Computed values

According to r²SCAN, phosphorus at the hafnium position (PHf) in monoclinic hafnium oxide (charge state +1, P relaxed off-center) has a d(P–O) for the nearest O atom among the neighbours of P and of its original site of 1.53 angstrom, a radial force constant for the shortest P–O contact (counting O atoms neighbouring P or its unrelaxed site) of 30.6 eV/Å², a distance r(P–O) for the 2nd to 3rd nearest of the O atoms adjacent to P or to its site before relaxation of 1.55 angstrom, a P–O bond-stretching force constant k (2nd–3rd closest O among the neighbours of P and of its original site) of 26.3 eV/Å², a P–O distance (4th nearest O among the neighbors of P and of its original site) of 1.59 angstrom and a P–O stretching force constant for the 4th nearest O among the neighbors of P and of its initial site of 19.9 eV/Å².

According to HSE, P on O's site in beta-Ga2O3 (C2/m) (threefold (two tetrahedral Ga neighbors) O site, charge +1, P relaxed off the site) has a d(P–O) for the nearest O atom among the neighbours of P and of its original site of 1.71 angstrom, a radial force constant for the shortest P–O contact (counting O atoms neighbouring P or its unrelaxed site) of 15.6 eV/Å², a phosphorus–gallium separation (2 closest Ga atoms neighbouring P or its initial position) of 2.22 angstrom, a P–Ga bond-stretching force constant k (2 closest Ga among the neighbours of P and of its original site) of 13.2 eV/Å², a distance r(P–Ga) to the 3rd nearest of the Ga atoms adjacent to P or to its site before relaxation of 2.24 angstrom and a P–Ga bond-stretching force constant (3rd closest Ga atom among the neighbours of P and of its original site) of 12.3 eV/Å².